Crystal & Symmetry & System & Method & Remark & Result \\
\hline
CNH2* on Si-terminated IrSi(011) (setting with b < a < c) & - & - & rev-vdW-DF2 & - & shortest bond from adsorbate C to surface Ir 1.96 Å; C-N bond length within the adsorbate 1.32 Å; N-H bond length within the adsorbate 1.02 Å \\
Ba-doped SrTiO3 perovskite (3 Ba replacing Sr per 4 f.u.) & - & lowest arrangement found, (111) film at -2% biaxial strain, space group Pm, pseudocubic axes a ≤ b ≤ c, single domain at 0 K and fixed strain & DFT (PBEsol) & the same calculation in r2SCAN+rVV10 missed its lab check; functionals disagree on how polar it is; for one orientation of the dopants; seems to include a switch that may be irreversible; the cell is polar, so this may be a frozen ferroelectric's response; r2SCAN+rVV10 missed a lab check of how strain shifts anatase's soft mode; omits the quantum motion that keeps real SrTiO3 non-polar & polarization induced by 1 MV/cm (normal to the film, in the softer sense) 59.97 μC/cm²; energy density stored at 1 MV/cm (normal to the film, in the softer sense) 2.42 J/cm³ \\
methylated a-SiO2 (SiOCH model) with 2.8 Si-CH3 and 1.4 OH per nm² & - & reaction O-H* + Hf(MeCp)2Me(OMe) → O-Hf(MeCp)2(OMe)* + CH4 (Hf(MeCp)2Me(OMe) = methoxo(methyl)bis(methylcyclopentadienyl)hafnium), 1.45 nm² cell & r2SCAN+rVV10 & one patch of a glass that a learned potential made; the slab may have a lower form & H-C distance at the transition state (a bond that the reaction forms) 1.49 Å; Hf-O distance at the transition state (a bond that the reaction forms) 2.50 Å; O-H distance at the transition state (a bond that the reaction breaks) 1.12 Å; Hf-C distance at the transition state (a bond that the reaction breaks) 2.43 Å; lower bound on the transition state's imaginary frequency 534 cm-1 \\
InGaZnO4 with an amorphous structure & - & O atom (bonded to 1 In and 3 Zn; 2.53 Å from the defect) at an O vacancy (charge +2; the missing O was bonded to 2 In, 1 Ga and 1 Zn; nearest metals In at 2.3 Å, Zn at 2.4 Å, In at 2.5 Å, Ga at 2.8 Å and Zn at 3.3 Å) & DFT (r2SCAN) & not checked against measurements; a learned potential made the glass; without the cell's charged background, about 0.2 eV higher per unit of positive charge; with the core hole its sign may differ & initial-state O 1s binding-energy shift (relative to its element's mean in the defect-free film) 0.57 eV; initial-state O 1s binding-energy shift (relative to the same atom without the defect) 0.63 eV \\
the gas-phase reaction Hacac → CH3C(O)CHCCH2 + H2O & - & Hacac: acetylacetone (enol) & r2SCAN+rVV10//PBE0-D3(BJ) & the same calculation in ωB97M-V missed its lab check on main-group barriers & activation enthalpy at 298 K (one step) 367.7 kJ/mol \\
perovskite SrTiO3 & - & (001) film at +3% biaxial strain, space group Ima2, pseudocubic axes a ≤ b, single domain at 0 K and fixed strain & DFT-LDA & the same calculation in r2SCAN+rVV10 missed its lab check; the cell is polar, so this may be a frozen ferroelectric's response; omits the quantum motion that keeps real SrTiO3 non-polar & lowest principal static permittivity 34.9; middle principal static permittivity 61.7; highest principal static permittivity 69.0 \\
adsorption system of SiF2 on hydroxylated TiO2(001) (anatase), 4.7 terminal OH nm^-2 & - & coverage 0.78 per nm², intact & r2SCAN+rVV10 & not checked against measurements; the gap nearly closes, so it's sensitive to the cell and method; the real surface's reconstruction is left out; a bond of the surface opens & adsorption energy (negative if bound) -2.75 eV \\
initially clean wurtzite ZnO (10-10) with 3.0 O per nm² replaced by F at 2 F per O & - & removal of one surface atom as ZnF2(g), 1.34 nm² cell & r2SCAN+rVV10 & not checked against measurements; an upper bound & removal energy (at the easiest site found, with any ligands taken from the surface) 4.30 eV \\
gaseous PtI3 & - & name: platinum triiodide & ωB97X-D3(BJ) & - & Hirshfeld charge on the Pt atom 0.18 e; least positive Hirshfeld charge on one I atom -0.09 e; most positive Hirshfeld charge on one I atom 0.00 e; Hirshfeld spin population on the Pt atom 0.40; lowest Hirshfeld spin population on one I atom 0.19; highest Hirshfeld spin population on one I atom 0.20 \\
CN overlayer on Ru(10-15) & - & 1.35 nm² cell & r2SCAN+rVV10//rev-vdW-DF2 & the surface itself rearranges; a forced packing, past saturation & mean formation energy per adsorbate (17.7 per nm², against CH4(g), NH3(g) and H2(g)) 3.28 eV \\
tetragonal (P42/nmc) Hf0.5Zr0.5O2 with Y on 6.25% of the cation sites, Gd on 6.25% of the cation sites and compensating vacancies on 3.12% of the O sites & - & stress-free, one quasi-random Hf14Zr14Y2Gd2O62 cell & HSE06 on r2SCAN+rVV10 geometries & not checked against measurements; the tetragonal cell is distorted, and is tetragonal only on average; nearer to cubic than to tetragonal; 4f levels left out & calculated band gap (counting any defect levels) 5.60 eV \\
PdSe & P42/m, tetragonal & r2SCAN structure & r2SCAN with spin–orbit coupling + Boltzmann transport with a constant mean free path & the same calculation in r2SCAN missed its lab check; its Fermi surface is small, so slight doping could change this greatly; it has a gap, or nearly one, in some functional, so may be no metal & ordinary weak-field Hall coefficient at 295 K (negative if electron-like) (field along a) -15.5 ×10⁻¹⁰ m³/C; ordinary weak-field Hall coefficient at 295 K (negative if electron-like) (field along c) -53.7 ×10⁻¹⁰ m³/C; ordinary weak-field Hall coefficient at 295 K (negative if electron-like) (averaged over directions) -28.2 ×10⁻¹⁰ m³/C \\
gas-phase oxidative addition CoCp(CO) + CH4 → CoH(CH3)Cp(CO) & - & - & ωB97M-V//ωB97X-D3(BJ) & this method missed its lab check on transition metals' reaction enthalpies; a species has a lower, rearranged form; a species is a high-lying singlet, not what would really form & reaction enthalpy at 298 K 62.0 kJ/mol; Gibbs energy of reaction at 100 °C and 1 bar 121.1 kJ/mol; Gibbs energy of reaction at 200 °C and 1 bar 136.8 kJ/mol; Gibbs energy of reaction at 300 °C and 1 bar 152.3 kJ/mol; Gibbs energy of reaction at 400 °C and 1 bar 167.5 kJ/mol \\
gaseous SO2H2 & - & name: dihydridodioxosulfur & ωB97M-V//ωB97X-D3(BJ) & not checked against measurements; the ion is at best metastable & adiabatic ionization energy 11.68 eV; anion vertical detachment energy 1.57 eV \\
OH-terminated amorphous Al2O3 (7.2 OH nm⁻²) & - & MoO2Cl2 adsorbed on a full inhibitor layer of 1,3-diisopropylimidazol-2-ylidene (bound by IiPr → IiPr*; 0.9 per nm²), 1.11 nm² cell & transition-state theory on r2SCAN+rVV10 & not checked against measurements; one patch of a glass that a learned potential made; the slab has a lower form; with estimated vibrations & Arrhenius activation energy of molecular desorption (400 °C) 1.75 eV; log10 of the prefactor of molecular desorption in s⁻¹ (400 °C) 17.4; log10 of the rate constant of molecular desorption in s⁻¹ (250 °C) 0.5; log10 of the rate constant of molecular desorption in s⁻¹ (400 °C) 4.3; log10 of the rate constant of molecular desorption in s⁻¹ (550 °C) 6.7 \\
gas-phase electron-impact dissociative ionization SeO2Cl + e⁻ → O⁺ + SeOCl + 2e⁻ & - & - & CCSD(T)//ωB97X-D3(BJ) & not checked against measurements & thermochemical threshold energy at 0 K 15.94 eV \\